First-principles data

cassiterite (tin dioxide), substitutional carbon on the oxygen site, charge +2, C1 symmetry, local vibrational mode: the 3rd highest of 3, mainly a stretch of Sn-C / r2SCAN (remark: its lab check passed, but had no case like this; may lie within the host's longitudinal optical band) / harm. freq. 786 1/cm
hydroxylated monoclinic HfO2(-111), with 2.3 terminal OH and 2.3 bridging OH per nm², band of the bend of OH bonded to two Hf (one mode per cell) at the reacting site after the step OH* + CF3COOH → O2CCF3* + H2O, 1.3 nm² cell / r²SCAN+rVV10 (remark: such values missed their lab check in r2SCAN+rVV10; the product may have lower forms) / harm. freq. 769 1/cm / harmonic wavenumber after deuteration (H → D) 575 1/cm
alpha-gallium nitride, antisite nitrogen on the gallium sublattice, charge +1, C3v symmetry, local vibrational mode: the 5th highest of 5, 2-fold degenerate, in a phonon gap / r2SCAN (remark: its lab check passed, but had no case like this) / harm. freq. 354 1/cm / harmonic vibrational frequency with the defect's ¹⁴N replaced by ¹⁵N 352 1/cm
zircon-type hafnium silicate, defect pair of substitutional fluorine on the oxygen site and substitutional titanium on the hafnium site, charge +1, Cs symmetry, local vibrational mode: the only one, mainly a stretch of Si-F, in a phonon gap / RPBE at r²SCAN's lattice (remark: its lab check passed, but had no case like this) / harm. freq. 731 1/cm